DFT results

[DFT (r2SCAN)] Cr2AlC MAX phase [#194], (20-23) face: surface energy = 2.16 J m-2
[DFT (r2SCAN)] Zr5Pb3Si [#193]: mean atomic volume = 22.0 A^3/atom
[HSE06, on the structure from r²SCAN+U] Li4Ni3Mn(PO4)4 [#6]: ε_inf = 2.94
[DFT (r2SCAN)] Cd4OS3 [Pmn21], (100) surface: surface energy = 0.49 J m-2
[DFT (r2SCAN)] SmVO4 [I41/amd], (100) surface: surface energy = 0.62 J m-2
[DFT (r2SCAN)] PtSbS [#198]: net magnetization = 0.00 μ_B/atom
[r²SCAN, from the Fermi surface] CaZnGa4 [P6/mmm]: directionally averaged Drude plasma energy = 7.08 eV
[r²SCAN+rVV10] Pb2ZrS4 [#55]: ΔEf = -1.15 eV per atom
[DFT (r2SCAN)] MgHfPt2 [Fm-3m]: G = 46 GPa, Young modulus = 127 GPa
[a calculation of effective masses (r²SCAN on HSE06's structure, without spin-orbit coupling)] RbInBr4 [#52]: conduction-band density of states effective mass = 0.56 m_e, hole density-of-states effective mass = 4.52 m_e, avg. mh* = 5.31 m_e, minimum energy separation to the next conduction band for states near the CBM = 0.33 eV, electron effective mass in the lightest direction = 0.52 m_e, m*e along the heaviest axis = 0.63 m_e
[DFT (r2SCAN)] LiCaNi2Ge2 [#164], (01-11) face, NSP calculation: E_vac − EF = 3.39 eV
[DFT (r2SCAN)] Sc2CoIn [#123]: ΔEf = -0.47 eV per atom